formula  case  functional  remark  molecular adsorption energy, E(surface + molecule) − E(surface) − E(molecule) [eV]
bare (100) face of TiN  tricarbonyl(trimethylenemethane)ruthenium adsorbed on a full inhibitor layer of pyrrole (bound by pyrrole → C4H4N* + ½ H2; 3.9 per nm²), 1.78 nm² cell  optB88-vdW//r²SCAN+rVV10  not checked against measurements  -1.10